Computed values

hexagonal Zr₃PtPdNiCd₃ (P6̄2m) by r²SCAN => density of states within about 0.4 eV of the Fermi level 0.705 states/eV per atom
orthorhombic CaIrPb₂ (Cmcm), biaxially strained by -1% in the (001) plane by vdW-DF-cx => density of states within about 0.2 eV of the Fermi level 0.518 states/eV per atom
C5H13N3O3 (P-1), -1% biaxial strain in the (001) plane by r2SCAN0 => calculated band gap 6.79 eV
rhombohedral MgScAu₄Zn₂ (R3m), R3m site ordering, fraction of unlike pairs = 75% by GGA-PBEsol => formation energy -0.50 eV/atom